Calculated properties

[PBE] Sr2TiRuO6 in P4/mmm (remark: doubtful: it includes the strain energy of another functional's geometry): formation energy = -2.47 eV per atom
[PBEsol] HfGe3Si2N8 in No. 6: formation energy = -0.67 eV per atom
[PBEsol] PbGe4Se5 in No. 139: formation energy = -0.26 eV per atom
[PBE+D3] InB2Sb3 in No. 44 (remark: doubtful: it includes the strain energy of another functional's geometry): formation energy = 0.38 eV per atom
[PBE] TcNBr in No. 187 (remark: doubtful: it includes the strain energy of another functional's geometry): formation energy = 0.51 eV per atom
[PET-OMAD-S (machine-learned potential)] ordered Zr0.5Ti0.5Si in No. 31: formation energy = -0.93 eV per atom
[PET-OMat-S (machine-learned potential)] Cr2Nb4C3 in No. 164: formation energy = -0.29 eV per atom
[r2SCAN] zinc-blende Si0.5Ge0.5 (remark: doubtful: it includes the strain energy of another functional's geometry): formation energy = 0.03 eV per atom